| Formula | Symmetry | System | Method | Remark | Defect formation enthalpy ΔHf [eV] |
|---|---|---|---|---|---|
| CuAu-ordered AlGaAs2 | P-4m2 | neutral Al-on-Ga antisite, 32-atom cell, from the pure elements | PBE+D3(BJ) | doubtful: it includes the strain energy of another functional's geometry | -0.22 |